Co-Ni-Pd compound CoNi4Pd3 [Cmmm, #65]; EAM (force field); V/N: 12.6 Å³ per atom
FePd [Pm-3m]; vdW-DF-cx (remark: not the ground state); V/N: 13.6 Å³ per atom
GeTiO4 [C2, #5]; GGA-PBEsol; V/N: 20.6 Å³ per atom
Ti-Pd-Pt compound Ti10PdPt [C2/m, #12]; EAM (force field); V/N: 17.4 Å³ per atom